- monoclinic Ga3PAs2 (space group Pm), P_i^{×} defect, 24-site supercell, all Δμ = 0 relative to the elemental phases: r²SCAN formation energy 3.59 eV
- rhombohedral Al4HfZr2C6 (space group R3m), V_Hf^{×} defect, 52-site supercell, all Δμ = 0 relative to the elemental phases: PBEsol formation energy 9.07 eV
- trigonal Al3BN2P2 (space group P3m1), O_i^{×} defect, 32-site supercell, all Δμ = 0 relative to the elemental phases: PBEsol formation energy -2.52 eV
- Ru3Sn2S2 (space group R-3m), neutral Sn-on-Ru antisite, 28-atom cell, from the pure elements: HSE06 (remark: doubtful: it includes the strain energy of another functional's geometry) formation energy 0.47 eV